Simulation summary

Task: estimate the r2SCAN+rVV10 result for one Br atom on free-standing graphene with one divacancy (V2) (remark: bonds of the sheet break open; the atom probably desorbs more easily than it passes).
Answer: zero-point correction to the barrier to pass through the sheet from where it lands 0.01 eV